Calculated properties

Q: What does PBEsol on r2SCAN+rVV10 geometries give for a shorted capacitor of wurtzite AlN (0001) between Ru(0001) electrodes (8 cation planes thick, hcp Ru strained to fit the film, abrupt single-domain model, with 1/3 H added for each outermost cation at its top interface, polarized away from the top interface) (remark: not checked against measurements; includes any change in the interface's reconstruction)?
A: The energy change from the stoichiometric interface (relative to H2 at 0 K, uncorrected) is 0.21 eV per H added.